First-principles data

crystal; system; functional; remark; quadrupole coupling C_Q of ¹⁷O [MHz]; field-gradient asymmetry η
InGaZnO₄ in a low-density amorphous state at 5.24 g/cm³; "O atom (neighbours Ga at 1.90 Å (which has 4 O), Ga at 1.93 Å (5 O), In at 2.06 Å (4 O); 2.32 Å from the defect) at an O vacancy (charge +2; the missing O was bonded to 1 In, 1 Ga and 1 Zn; nearest metals Ga at 2.1 Å, In at 2.4 Å, Zn at 2.4 Å, Zn at 2.8 Å and In at 3.2 Å)"; DFT-r2SCAN; "such values missed their lab check; a learned potential made the glass"; 6.27; 0.05